First-principles data

formula, space group, case, theory, "near-Fermi-level density of states (DOS, window half-width ≈ 0.4 eV) [states/eV per atom]"
AgCu3, C2/m, "Pd substituting for Cu (next to 4 Ag and 8 Cu), 5.56% Pd", r²SCAN, 0.289
Co₂GaZr₂, #12, -, BEEF-vdW, 0.967
Ni₁₂P₇Sc₂, #174, "neutral phosphorus vacancy (V_P) (3-fold site), periodic cell with 42 atoms", r²SCAN-L, 0.572
AlLaPt, #62, -, r²SCAN, 0.490